Compound, Space group, Case, Functional, Third-order force as a percentage of the second-order force for classical thermal displacements, Four-phonon scattering as a percentage of all scattering of heat-carrying phonons, Percentage of κ_lat carried by phonon coherences
hexagonal C40 Si2Ti, -, at 300 K, r2SCAN, 16, 13, 1
Bi2MgO6Pd, P21/c, at 300 K, r2SCAN, 15, 6, 13
La2O2Se, P63/mmc, at 600 K, r2SCAN, 21, 9, 5
MgGaVO4, P4122, at 300 K, r2SCAN+U, 16, 2, 2